DFT results

Formula  Space group  Functional  Result
NiZrN2  #12  DFT (r2SCAN)  D_calc 6.72 g/cm^3; atomisation energy per atom 5.85 eV atom⁻¹; density of states at the Fermi level 0.037 per eV per atom
Ni2InAlO5  #51  r2SCAN+U  D_calc 5.88 g/cm^3; formation energy ΔE_cp relative to the most competing phases 44 meV atom⁻¹
Sr2TiSiO6  #14  r2SCAN+rVV10  D_calc 4.32 g/cm^3; formation energy ΔE_cp relative to the most competing phases 80 meV atom⁻¹; atomisation energy per atom 6.41 eV atom⁻¹
Mn3RuGaSb5  P3m1  r2SCAN+rVV10  D_calc 7.25 g/cm^3; formation energy ΔE_cp relative to the most competing phases 182 meV atom⁻¹; atomisation energy per atom 3.49 eV atom⁻¹; density of states at the Fermi level 0.44 per eV per atom
ScPt4Al  #139  DFT (r2SCAN)  D_calc 15.41 g/cm^3; formation energy ΔE_cp relative to the most competing phases -1 meV atom⁻¹; atomisation energy per atom 6.18 eV atom⁻¹; density of states at the Fermi level 0.26 per eV per atom
Ta4Si3  #63  DFT (r2SCAN)  D_calc 12.22 g/cm^3; formation energy ΔE_cp relative to the most competing phases 220 meV atom⁻¹; atomisation energy per atom 6.96 eV atom⁻¹; density of states at the Fermi level 0.30 per eV per atom
InGaO  P21/c  DFT (r2SCAN)  D_calc 5.73 g/cm^3; atomisation energy per atom 3.86 eV atom⁻¹; density of states at the Fermi level 0.08 per eV per atom
Ru3Te5  #31  r2SCAN+rVV10  D_calc 8.81 g/cm^3; formation energy ΔE_cp relative to the most competing phases 89 meV atom⁻¹; atomisation energy per atom 4.37 eV atom⁻¹; density of states at the Fermi level 0.22 per eV per atom